DFT results

K2RbI3 (P-3m1, No. 164) by PBEsol => volume 44.9 Å^3/atom
Ti$_3$ReNi$_2$ (P4/mmm, No. 123) by LDA => volume 13.3 Å^3/atom
Al3Cu3NbTa (P4mm, No. 99) by HSE06 => volume 14.8 Å^3/atom
TiSiC$_2$ (P$\bar{4}$m2, No. 115), [100] axis strained uniaxially by +2.4% by SCAN+rVV10 => volume 11.8 Å^3/atom
ordered Sn$_{0.125}$Ge$_{0.75}$Si$_{0.125}$ (P3m1, No. 156), at p = 0.5 GPa by revTPSS => volume 24.0 Å^3/atom
MoPt (Amm2, No. 38) by MACE-MPA-0 (machine-learned potential) => volume 15.5 Å^3/atom
GaAl$_2$Sb$_3$ (Pmn2$_1$, No. 31) by PET-OMat-S (machine-learned potential) => volume 30.2 Å^3/atom
Be$_2$Al$_2$Si$_2$P$_5$N (P1, No. 1), [100] axis strained uniaxially by -1.2% by SevenNet-l3i5 (machine-learned potential) => volume 15.9 Å^3/atom
Sr$_2$CoAuO (P4/mmm, No. 123) by LDA => volume 19.1 Å^3/atom
SnGe7Si4 (P1), -1.6% biaxial strain in the (001) plane by GFN1-xTB (tight binding) => volume 23.4 Å^3/atom
Cd$_4$Mg$_3$Se$_2$Te$_5$ (R3m, No. 160) by revPBE0 => volume 33.3 Å^3/atom
Zn$_2$SnSeS$_3$ (Cm, No. 8) by PET-MAD-S 1.6+D3(BJ) (machine-learned potential) => volume 22.8 Å^3/atom
SrIn2Se4 (I422) by r²SCAN+D4 => volume 29.1 Å^3/atom
CuTlTe$_2$ (I$\bar{4}$2d, No. 122), biaxially strained by -1% in the (001) plane by PBEsol => volume 30.4 Å^3/atom
SrPd$_2$In (P6$_3$/mmc, No. 194), [11$\bar{2}$0] axis strained uniaxially by -1% by HSE06 => volume 23.9 Å^3/atom
NbRuIrCo (Pmmm, No. 47), at p = 6 GPa by r2SCAN => volume 13.5 Å^3/atom
SnSi6C (P3m1), at 15 GPa by PET-MAD-S 1.6 (machine-learned potential) => volume 16.7 Å^3/atom
V$_2$MoTe$_6$ (C2/m, No. 12), [010] axis strained uniaxially by -1.5% by HSE06+D3(BJ) => volume 22.4 Å^3/atom
Pb$_6$CdSe$_7$ (I4/mmm, No. 139), biaxially strained by +1% in the (110) plane by HSE06 => volume 29.2 Å^3/atom
NiSn$_2$ (Fm$\bar{3}$m, No. 225) by AM05 => volume 19.8 Å^3/atom
AgCu$_2$Al (P$\bar{6}$m2, No. 187) by PET-OMAD-S (machine-learned potential) => volume 13.7 Å^3/atom
ordered Sn$_{0.25}$Ge$_{0.125}$Si$_{0.625}$ (R3m, No. 160) by rev-vdW-DF2 => volume 24.5 Å^3/atom
Be3ZnS2Se2 (R3m), -1.5% biaxial strain in the (0001) plane by PET-OMAD-S (machine-learned potential) => volume 16.4 Å^3/atom
Zn$_6$Te$_5$O (Pm, No. 6) by r²SCAN50+SOC => volume 25.2 Å^3/atom